DFT results

DFT (PBE) gives the (11-20) CuPt-ordered AlInP$_2$ surface (d$_{slab}$ = 10.1 Å) an average nearest-neighbor distance of 2.411 Å, a z$_{max}$ − z$_{min}$ of the slab's atomic positions of 8.791 Å and a min. internuclear distance of 2.344 Å.
DFT (PBE) gives the (100) Al$_2$NiTa surface (I-4m2) (d$_{slab}$ = 3.8 Å) an average nearest-neighbor distance of 2.538 Å, a z$_{max}$ − z$_{min}$ of the slab's atomic positions of 2.823 Å and a min. internuclear distance of 2.504 Å.
DFT (PBEsol) predicts that the (110) Pb$_5$Se$_4$Te surface (C2/m) (d$_{slab}$ = 8.2 Å) has an average nearest-neighbor distance of 2.843 Å, a z$_{max}$ − z$_{min}$ of the slab's atomic positions of 7.160 Å and a min. internuclear distance of 2.741 Å.
DFT (PBEsol) predicts that the (010) TiZrSiGe surface (P2$_1$/m) (d$_{slab}$ = 3.7 Å) has an average nearest-neighbor distance of 2.570 Å, a z$_{max}$ − z$_{min}$ of the slab's atomic positions of 2.207 Å and a min. internuclear distance of 2.381 Å.
PBE+D3(BJ) predicts that a sheet of CuC$_2$N$_2$S$_2$ (P-1) (2 ML) (remark: not the ground state) has an average nearest-neighbor distance of 1.406 Å, a thickness t measured between outermost atomic centres of 9.416 Å and a mean interlayer spacing ⟨d⟩ of 5.957 Å.
DFT (PBEsol) gives the (010) SnAg$_2$BaSe$_4$ surface (I222) (d$_{slab}$ = 3.7 Å) an average nearest-neighbor distance of 2.582 Å, a z$_{max}$ − z$_{min}$ of the slab's atomic positions of 2.737 Å and a min. internuclear distance of 2.467 Å.
DFT (r2SCAN) gives the (11-20) WC-type MoP surface (d$_{slab}$ = 6.4 Å) an average nearest-neighbor distance of 2.402 Å, a z$_{max}$ − z$_{min}$ of the slab's atomic positions of 5.077 Å and a min. internuclear distance of 2.366 Å.
DFT (PBEsol) gives the (001) Co$_3$Fe surface (P2/m) (d$_{slab}$ = 8.1 Å) an average nearest-neighbor distance of 2.428 Å, a z$_{max}$ − z$_{min}$ of the slab's atomic positions of 6.055 Å and a min. internuclear distance of 2.414 Å.
r²SCAN+D3(BJ) predicts that a sheet of Mo$_3$Se$_5$Te (Cm) (2 ML) has an average nearest-neighbor distance of 2.546 Å, a thickness t measured between outermost atomic centres of 10.22 Å and a mean interlayer spacing ⟨d⟩ of 6.662 Å.
DFT (PBE) gives the (010) Ta$_2$O$_5$ surface (Pmmn) (d$_{slab}$ = 19.7 Å) an average nearest-neighbor distance of 1.926 Å, a z$_{max}$ − z$_{min}$ of the slab's atomic positions of 17.64 Å and a min. internuclear distance of 1.885 Å.
DFT (PBE) gives the (10-10) hexagonal close-packed Pd surface (d$_{slab}$ = 9.6 Å) an average nearest-neighbor distance of 2.701 Å, a z$_{max}$ − z$_{min}$ of the slab's atomic positions of 7.059 Å and a min. internuclear distance of 2.701 Å.
DFT (PBEsol) gives the (0001) SnO$_2$ surface (P3$_1$21) (d$_{slab}$ = 6.3 Å) an average nearest-neighbor distance of 1.978 Å, a z$_{max}$ − z$_{min}$ of the slab's atomic positions of 3.133 Å and a min. internuclear distance of 1.929 Å.
DFT-LDA gives a (110) film of HgPd (thickness of about 11 Å, with substitution of the outermost Hg by Zn) an average nearest-neighbor distance of 2.680 Å, a thickness t measured between outermost atomic centres of 8.086 Å and a substituent–host nearest-neighbor distance in the film of 2.609 Å.
PBE+D3(BJ) predicts that a sheet of ε-GaTe (2 ML) has an average nearest-neighbor distance of 2.565 Å, a thickness t measured between outermost atomic centres of 13.32 Å and a mean interlayer spacing ⟨d⟩ of 8.303 Å.
DFT (PBE) predicts that the (10-10) NiAs-type CrSb surface (d$_{slab}$ = 3.5 Å) has an average nearest-neighbor distance of 2.688 Å, a z$_{max}$ − z$_{min}$ of the slab's atomic positions of 2.018 Å and a min. internuclear distance of 2.688 Å.
DFT (PBE) gives the (11-20) Al$_2$InSb$_3$ surface (P3m1) (d$_{slab}$ = 6.7 Å) an average nearest-neighbor distance of 2.718 Å, a z$_{max}$ − z$_{min}$ of the slab's atomic positions of 5.299 Å and a min. internuclear distance of 2.675 Å.
DFT-LDA gives the (110) LiInO surface (P4/mmm) (d$_{slab}$ = 8.3 Å) an average nearest-neighbor distance of 2.068 Å, a z$_{max}$ − z$_{min}$ of the slab's atomic positions of 6.753 Å and a min. internuclear distance of 1.937 Å.
DFT (PBEsol) gives the (0001) Ga$_3$Pt$_2$ surface (P-3m1) (d$_{slab}$ = 20.9 Å) an average nearest-neighbor distance of 2.549 Å, a z$_{max}$ − z$_{min}$ of the slab's atomic positions of 19.30 Å and a min. internuclear distance of 2.494 Å.
DFT (PBEsol) gives the (010) Ge$_5$SSe$_2$Te$_2$ surface (Cm) (d$_{slab}$ = 8.0 Å) an average nearest-neighbor distance of 2.595 Å, a z$_{max}$ − z$_{min}$ of the slab's atomic positions of 6.566 Å and a min. internuclear distance of 2.365 Å.
rev-vdW-DF2 gives a sheet of MoSn2S6 (C2/m) (1 layer) an average nearest-neighbor distance of 2.485 Å, a thickness t measured between outermost atomic centres of 3.074 Å, an a of 3.513 Å and a unit cell dimension b of 19.37 Å.
DFT (PBE) gives the (100) In$_3$P$_2$As surface (I-4m2) (d$_{slab}$ = 4.3 Å) an average nearest-neighbor distance of 2.532 Å, a z$_{max}$ − z$_{min}$ of the slab's atomic positions of 3.438 Å and a min. internuclear distance of 2.505 Å.
PBE+D3(BJ) gives a sheet of tetragonal SnO (5 ML) an average nearest-neighbor distance of 2.244 Å, a thickness t measured between outermost atomic centres of 21.46 Å and a mean interlayer spacing ⟨d⟩ of 4.778 Å.
DFT (PBEsol) predicts that the (110) InYN$_2$ surface (P4/mmm) (d$_{slab}$ = 7.2 Å) has an average nearest-neighbor distance of 2.323 Å, a z$_{max}$ − z$_{min}$ of the slab's atomic positions of 4.757 Å and a min. internuclear distance of 2.284 Å.
DFT (PBE) predicts that the (110) Al$_3$CuNiIr surface (P4mm) (d$_{slab}$ = 4.2 Å) has an average nearest-neighbor distance of 2.496 Å, a z$_{max}$ − z$_{min}$ of the slab's atomic positions of 2.219 Å and a min. internuclear distance of 2.418 Å.
DFT (PBEsol) gives the (010) NbTaHfC$_3$ surface (Imm2) (d$_{slab}$ = 9.0 Å) an average nearest-neighbor distance of 2.162 Å, a z$_{max}$ − z$_{min}$ of the slab's atomic positions of 6.806 Å and a min. internuclear distance of 2.057 Å.
PBE+D3(BJ) gives a sheet of HfTe$_5$ (Cmcm) (1L nanosheet) an average nearest-neighbor distance of 2.891 Å, a thickness t measured between outermost atomic centres of 5.220 Å, an a of 3.977 Å and a unit cell dimension b of 13.57 Å.
DFT-LDA gives the (11-20) AlGaP$_2$ surface (P3m1) (d$_{slab}$ = 9.6 Å) an average nearest-neighbor distance of 2.313 Å, a z$_{max}$ − z$_{min}$ of the slab's atomic positions of 8.012 Å and a min. internuclear distance of 2.271 Å.
DFT (PBE) gives the (111) Ag surface (d$_{slab}$ = 4.8 Å) an average nearest-neighbor distance of 2.905 Å, a z$_{max}$ − z$_{min}$ of the slab's atomic positions of 2.360 Å and a min. internuclear distance of 2.905 Å.
DFT (PBEsol) predicts that the (11-20) Y$_2$CSe surface (R-3m) (d$_{slab}$ = 5.6 Å) has an average nearest-neighbor distance of 2.494 Å, a z$_{max}$ − z$_{min}$ of the slab's atomic positions of 4.318 Å and a min. internuclear distance of 2.314 Å.
DFT (PBE) predicts that the (100) kesterite ZnAg$_2$SiSe$_4$ surface (d$_{slab}$ = 6.0 Å) has an average nearest-neighbor distance of 2.357 Å, a z$_{max}$ − z$_{min}$ of the slab's atomic positions of 6.275 Å and a min. internuclear distance of 2.214 Å.
DFT (PBEsol) predicts that the (110) half-Heusler SnNiZr surface (d$_{slab}$ = 6.4 Å) has an average nearest-neighbor distance of 2.560 Å, a z$_{max}$ − z$_{min}$ of the slab's atomic positions of 4.513 Å and a min. internuclear distance of 2.505 Å.
DFT (PBE) predicts that the (11-20) Ga$_5$P$_2$As$_3$ surface (R3m) (d$_{slab}$ = 8.0 Å) has an average nearest-neighbor distance of 2.413 Å, a z$_{max}$ − z$_{min}$ of the slab's atomic positions of 6.679 Å and a min. internuclear distance of 2.346 Å.